compound & space group & theory & calculated band gap [eV] \\
\hline
BaAgSb & P63/mmc & PBEsol+D3(BJ) & 0.00 \\